## Pd9Cu2Zn [P4/mmm]
r2SCAN meta-GGA results
mean Bader basin volume (Pd): 15.3 Å³
mean Bader basin volume (Cu): 11.2 Å³
mean Bader basin volume (Zn): 11.0 Å³

## C₆H₄N₂S₃ [Cc]
r2SCAN+rVV10 results
mean Bader basin volume (C): 10.2 Å³
mean Bader basin volume (H): 5.8 Å³
mean Bader basin volume (N): 15.9 Å³
mean Bader basin volume (S): 24.2 Å³

## Pb2(C2O4)Cl2 [C2/m]
r2SCAN meta-GGA results
mean Bader basin volume (Pb): 21.8 Å³
mean Bader basin volume (C): 4.6 Å³
mean Bader basin volume (O): 13.8 Å³
mean Bader basin volume (Cl): 28.5 Å³

## AgCuSe₃ [C2/c]
r2SCAN meta-GGA results
mean Bader basin volume (Ag): 20.9 Å³
mean Bader basin volume (Cu): 14.4 Å³
mean Bader basin volume (Se): 26.0 Å³

## ZnCoON [P4/nmm]
r2SCAN meta-GGA results
mean Bader basin volume (Zn): 11.3 Å³
mean Bader basin volume (Co): 9.3 Å³
mean Bader basin volume (O): 12.8 Å³
mean Bader basin volume (N): 14.0 Å³

## Nb₂WRh [P4/mmm]
r2SCAN meta-GGA results
mean Bader basin volume (Nb): 14.0 Å³
mean Bader basin volume (W): 18.7 Å³
mean Bader basin volume (Rh): 19.1 Å³

## Eu2CdZn [P4/mmm]
r2SCAN meta-GGA results
mean Bader basin volume (Eu): 23.1 Å³
mean Bader basin volume (Cd): 34.6 Å³
mean Bader basin volume (Zn): 30.0 Å³

## CaZnGe2N4 [I-4]
r2SCAN meta-GGA results
mean Bader basin volume (Ca): 11.9 Å³
mean Bader basin volume (Zn): 11.8 Å³
mean Bader basin volume (Ge): 9.0 Å³
mean Bader basin volume (N): 14.4 Å³

## Ir₅GaAl₄ [P4/mmm]
r2SCAN meta-GGA results
mean Bader basin volume (Ir): 21.8 Å³
mean Bader basin volume (Ga): 9.6 Å³
mean Bader basin volume (Al): 4.1 Å³

## MgFeP [Pnma]
r2SCAN meta-GGA results
mean Bader basin volume (Mg): 5.5 Å³
mean Bader basin volume (Fe): 13.2 Å³
mean Bader basin volume (P): 24.2 Å³

## SnTeSe [Pmn21]
r2SCAN+rVV10 results
mean Bader basin volume (Sn): 18.8 Å³
mean Bader basin volume (Te): 36.8 Å³
mean Bader basin volume (Se): 32.8 Å³

## Pd₄Pt₃Cu₂ [C2/m]
r2SCAN meta-GGA results
mean Bader basin volume (Pd): 14.4 Å³
mean Bader basin volume (Pt): 16.6 Å³
mean Bader basin volume (Cu): 11.1 Å³

## BaCuO2 [Cmcm]
r2SCAN meta-GGA results
mean Bader basin volume (Ba): 24.1 Å³
mean Bader basin volume (Cu): 12.3 Å³
mean Bader basin volume (O): 14.2 Å³

## SrFeCoGe₂ [I4̄m2]
r2SCAN meta-GGA results
mean Bader basin volume (Sr): 17.9 Å³
mean Bader basin volume (Fe): 14.5 Å³
mean Bader basin volume (Co): 15.1 Å³
mean Bader basin volume (Ge): 22.1 Å³

## Cs₃Cu₂HgF₉ [C2]
r2SCAN+U results
mean Bader basin volume (Cs): 30.1 Å³
mean Bader basin volume (Cu): 9.6 Å³
mean Bader basin volume (Hg): 17.6 Å³
mean Bader basin volume (F): 13.7 Å³

## C₁₀H₁₆N₈O₃ [I4₁]
r2SCAN+rVV10 results
mean Bader basin volume (C): 8.3 Å³
mean Bader basin volume (H): 4.2 Å³
mean Bader basin volume (O): 17.3 Å³
mean Bader basin volume (N): 13.4 Å³